Calculations on the ligand transfer F* + Sn(acac)2 → acac* + SnF(acac), which hands acac to a top Ga atom (originally bonded to 3 F and 2 O) on fluorinated β-Ga2O3(010) with 11.6 F/nm² (1.37 nm² supercell) with RPBE//r2SCAN+rVV10 (remark: not checked against measurements; the surface is metastable, as it has a lower form) yield a reaction energy (from the separated reactants to the separated products) of -0.33 eV and a reaction energy (from the separated reactants to the separated products, in the surface's lowest form found) of -0.67 eV. Calculations on the reaction N-H* + MoCl5 → N-MoCl4* + HCl at a full inhibitor layer of benzoic acid (bound by PhCOOH + NH2* → C7H5O2* + NH3; 4.3 per nm²) on amorphous Si3N4 with 4.3 NH2 and 4.3 NH per 100 Å² of surface (1.16 nm² supercell, gas pressure 10 Pa) with transition-state theory on rev-vdW-DF2//r2SCAN+rVV10 (remark: not checked against measurements; a higher saddle may lie on the way; an unconfirmed saddle; its edge-sharing tetrahedra may be unusually reactive; one patch of a glass that a learned potential made; the by-product is still bonded; the slab has a lower form; with estimated vibrations) yield a log10 of the net rate per site in s⁻¹, ignoring competing reactions (250 °C) of -22.3, a log10 of the net rate per site in s⁻¹, ignoring competing reactions (400 °C) of -17.8 and a log10 of the net rate per site in s⁻¹, ignoring competing reactions (550 °C) of -14.9. Calculations on an O atom (bonded to 1 Ga and 2 Zn at 1.80 to 1.99 Å) in amorphous multicomponent oxide with In, Ga and Zn cations in a mole ratio of 1:4:1 (pristine structure from quench run 2) with r2SCAN with semicore states (remark: such values missed their lab check; a learned potential made the glass) yield a quadrupole coupling C_Q of ¹⁷O of 3.65 MHz. With r2SCAN + T-matrix and Boltzmann transport, we obtain for interstitial H in zinc-blende GaP [F-43m] (charge +1, no free-carrier scattering, 1e20 defects/cm³) (remark: this method missed its lab check on dopants that give free carriers; the defect's scattering is probably a little low; rough, as an atom is too loosely held to be harmonic) a lattice thermal conductivity at 200 K of 49.7 W/(m K), a lattice thermal conductivity at 400 K of 28.1 W/(m K) and a lattice thermal conductivity at 600 K of 20.1 W/(m K).